Simulation summary

crystal	space group	case	method	Curie-Weiss temperature by the fit to orders [K]
Fe2Y2Ba4O11	Pmc2_1	transition: Curie	r²SCAN fit to orders	-9